Calculated properties

Formula	Space group	System	Functional	Remark	Density of states within about 0.4 eV of the Fermi level [states/eV per atom]
GeSi₁₅	No. 146	point defect Al_Si (site 5 of 7), substituted fraction x = 1/30	r²SCAN+SOC	doubtful	0.136
Sr₂RuRhSi₂	No. 115	neutral point defect Rh_Si, 24-atom supercell	GGA-PBEsol	-	0.549
Ti2MoWGe4Si4	C222	-	DFT-LDA	-	0.383
zinc-blende FeN	No. 216	-	GGA-PBEsol	-	0.707